First-principles data

Crystal	Symmetry	Case	Theory	Remark	Substitution energy [eV]
Al3B2Fe4	P4/mmm, tetragonal	Pt_Fe defect (14-fold site), 1 in 16	SevenNet-0 (machine-learned potential)	-	-0.02
CaPd3Si2	Imm2, orthorhombic	Ge_Si defect (site 2 of 2), 1 in 12	DFT-PBEsol	-	0.35
silver thioarsenate	Pmn21, orthorhombic	Ga_As defect, 1 in 4	DFT-r2SCAN	-	-0.49
Ru2B3	P63/mmc	Cr substituting for Ru, 1 in 16	AM05	doubtful: it includes the strain energy of another functional's geometry	0.05